Formula  Space group  System  Method  Result
WNbCN  No. 51  at the lattice parameters of TaNbCN  DFT-r2SCAN  average nearest-neighbor distance ⟨dNN⟩ 2.164 angstrom; W-site bond length averaged over the 6 nearest neighbours 2.221 angstrom
V₂ZnN  No. 194  at the lattice parameters of Ti₂ZnN  DFT-r2SCAN  average nearest-neighbor distance ⟨dNN⟩ 2.235 angstrom; V-site bond length averaged over the 3 nearest neighbours 2.022 angstrom
Fe₃Pt₃Sb₂As  No. 174  at the lattice parameters of Fe₃Ni₃Sb₂As  DFT-r2SCAN  average nearest-neighbor distance ⟨dNN⟩ 2.404 angstrom; Pt-site bond length averaged over the 10 nearest neighbours 2.659 angstrom
Rb₂H₂Te  No. 15  under biaxial strain of +1.6% in the (100) plane, other dimensions fixed  DFT-r2SCAN  average nearest-neighbor distance ⟨dNN⟩ 2.448 angstrom; minimum distance from Rb to its nearest neighbors 3.511 angstrom; largest Rb–ligand distance in the first coordination shell 4.421 angstrom
MgPbC4N4S4  I-4  on the lattice of MgHgC4N4S4  DFT-r2SCAN  average nearest-neighbor distance ⟨dNN⟩ 1.485 angstrom; Pb-site bond length averaged over the 4 nearest neighbours 2.886 angstrom
niobium disulfide  No. 194  at the lattice parameters of NbSe₂  r2SCAN+D3(BJ)  average nearest-neighbor distance ⟨dNN⟩ 2.504 angstrom; S-site bond length averaged over the 3 nearest neighbours 2.504 angstrom
bcc molybdenum  -  under biaxial strain of +1.6% in the (111) plane, other dimensions fixed  DFT-r2SCAN  average nearest-neighbor distance ⟨dNN⟩ 2.728 angstrom; minimum distance from Mo to its nearest neighbors 2.728 angstrom; largest Mo–ligand distance in the first coordination shell 2.766 angstrom
2H-molybdenum ditelluride  No. 194  +2% [0001] uniaxial strain, lateral dimensions fixed  r2SCAN+rVV10  average nearest-neighbor distance ⟨dNN⟩ 2.723 angstrom; minimum distance from Te to its nearest neighbors 2.723 angstrom; largest Te–ligand distance in the first coordination shell 2.723 angstrom
Cu₂HgPbS₄  No. 121  under biaxial strain of +2% in the (001) plane, other dimensions fixed  DFT-r2SCAN  average nearest-neighbor distance ⟨dNN⟩ 2.404 angstrom; minimum distance from S to its nearest neighbors 2.332 angstrom; largest S–ligand distance in the first coordination shell 2.639 angstrom
Nb₂VMn₃  No. 123  under biaxial strain of +3% in the (110) plane, other dimensions fixed  DFT-r2SCAN  average nearest-neighbor distance ⟨dNN⟩ 2.600 angstrom; minimum distance from Mn to its nearest neighbors 2.557 angstrom; largest Mn–ligand distance in the first coordination shell 3.185 angstrom
tetragonal BaO2  I4/mmm  +1.5% uniaxial strain along [001], other dimensions held  DFT-r2SCAN  average nearest-neighbor distance ⟨dNN⟩ 1.902 angstrom; largest Ba–ligand distance in the first coordination shell 2.795 angstrom
trigonal barium disilicide  -  +2.4% [0001] uniaxial strain, lateral dimensions fixed  DFT-r2SCAN  average nearest-neighbor distance ⟨dNN⟩ 2.751 angstrom; minimum distance from Ba to its nearest neighbors 3.344 angstrom; largest Ba–ligand distance in the first coordination shell 3.344 angstrom